formula	space group	functional	result	lab value
orthorhombic YF3	Pnma	HSE06+D3	calculated least direct gap 10.33 eV; density 5.13 g/cm³; energy above competing phases -1076 meV/atom	density = 5.07 g/cm³
CaAs2O6	P-31m	hybrid DFT (HSE06)	calculated least direct gap 5.97 eV; calculated band gap with spin-orbit coupling 5.67 eV	-